With r2SCAN+rVV10, we obtain for Sr3AlP3 in Cmce, No. 64 a DOS effective mass m_d* of the conduction band of 0.63 mₑ, a N_c at 300 K of 1.3e+19 cm^-3, a ΔE to next CB of 0.37 eV, a hole effective mass of 1.5 mₑ, a m_h* (DOS) of 1.8 mₑ and a 300 K effective density of valence-band states N_V of 6.1e+19 cm^-3.
Calculations on ScMg8Pt6 in R-3, No. 148 with r2SCAN yield a Sc 3d projected DOS at the Fermi level (states/eV per Sc atom) of 0.55 and a Pt 5d projected DOS at the Fermi level (states/eV per Pt atom) of 0.15.
With r2SCAN+rVV10, we obtain for C15H8N2OS in P21, No. 4 an energy above hull (E_hull) of 273 meV/atom, a cohesive energy of the solid of 5.52 eV atom⁻¹ and a density of 1.50 g/cc.
Calculations on La2MnZnN in P4/mmm with r2SCAN yield a formation energy from the elements of -0.75 eV atom⁻¹.
With r2SCAN, we obtain for Mg5Sn3 in Cmmm an average Bader charge of Mg of 1.48 e and an average Bader charge of Sn of -2.46 e.
With r2SCAN, we obtain for Ti3CuN in Cmcm an elastic constant C11 of 340 GPa, an elastic constant C12 of 116 GPa, an elastic constant C13 of 98.6 GPa, an elastic constant C22 of 258 GPa, an elastic constant C23 of 109 GPa and an elastic constant C33 of 338 GPa.
With r2SCAN, we obtain for Mg14SiBi in Amm2, No. 38 an average volume per atom of 22.4 Å3/atom.
With r2SCAN+rVV10 shifted to the HSE06 gap, we obtain for LiSr2LaTe4 in P2/m, No. 10 a static refractive index n(0) of 2.52, an optical dielectric constant of 6.35, an index of refraction n for 589 nm light of 2.82, a birefringence Δn at long wavelengths of 0.073, an optical anisotropy Δn (589 nm) of 0.092 and a photon energy hν at the 1 per micron onset of direct absorption of 2.55 eV.
With r2SCAN, we obtain for PuCoGa in P-62m a formation energy from the elements of -0.33 eV atom⁻¹.
Calculations on La3Zn2Al4 in C2/m with r2SCAN yield a formation energy from the elements of -0.46 eV atom⁻¹.
Calculations on InTaSe2 in P-6m2, No. 187 with r2SCAN yield a shortest Ta–Se distance of 2.59 angstrom and a nearest-neighbour spacing d(In–In) of 3.43 angstrom.
Calculations on Sc4RhBi in P21/m, No. 11 with r2SCAN yield a net magnetization of 0.16 T and a spin polarization at the Fermi level of 14 %.